Calculated properties

1. monoclinic ScNa₂AsSe₂S₂ in P2/m: LDA electron band mass 0.25 m_e
2. monoclinic N (nitrogen) in C2/m, at 0.5 GPa: PBEsol+D3(BJ) electron band mass 2.12 m_e
3. triclinic Cu₃Na₃P₂S₈ in P1: r²SCAN electron band mass 0.36 m_e
4. C12H10Cl2ZnN2O4 in P-1, +3% uniaxial strain along [100], other dimensions held: r²SCAN+D3(BJ) (remark: doubtful: the cell isn't fully relaxed) electron band mass 2.72 m_e
5. hexagonal MoW₂Se₆ in P6̄m2, +1.5% biaxial strain in the (0001) plane, other dimensions held: GFN1-xTB (tight binding) (remark: doubtful: it relaxed to a cell whose proportions differ from the given one's by over 8%) electron band mass 0.96 m_e
6. triclinic C₁₀H₈Cl₂CuI₂N₂ in P1̄, +1.5% uniaxial strain along [100]: r²SCAN (remark: doubtful) electron band mass 3.39 m_e
7. LuScGe2O7 in C2: GGA-PBEsol electron band mass 0.44 m_e
8. triclinic C₅H₁₀N₁₀O₂ in P1̄, at 0.5 GPa: r²SCAN+D3(BJ) (remark: doubtful: the cell isn't fully relaxed) electron band mass 5.75 m_e
9. orthorhombic Sc₂Se₂Te in Immm, +1% biaxial strain in the (001) plane, other dimensions held: HSE electron band mass 0.56 m_e
10. cubic BiHgSrNa in F4̄3m: GGA-PBEsol electron band mass 0.17 m_e
11. CaAg2S2 in P-3m1, at 10 GPa: LDA electron band mass 0.16 m_e
12. C6H18Cl4P2Si in P21/c, at 0.5 GPa: rVV10 (remark: doubtful) electron band mass 2.52 m_e